Calculated properties

## Ni₂SiY₂ (Immm)
r2SCAN+rVV10 results
remark: doubtful: it includes the strain energy of another functional's geometry
ΔHf: -0.67 eV per atom

## GaAlNP (P3m1), +4.5% uniaxial strain along [0001]
DFT (r2SCAN) results
remark: without LO-TO splitting
highest optical phonon frequency at Γ: 620 cm⁻¹